At the r²SCAN+rVV10 level, monoclinic ordered SiSe0.5S0.5 (P2_1/m) shows a crystallographic density Dx of 3.41 g/cm3, a formation energy with respect to competing phases of 259 meV/atom, a cohesive energy of 4.07 eV atom⁻¹ and a total DOS at the Fermi energy of 0.04 per eV per atom. At the r²SCAN+U+rVV10 level, monoclinic Ge2Te3 (C2/m) shows a crystallographic density Dx of 4.97 g/cm3 and a formation energy with respect to competing phases of 54 meV/atom.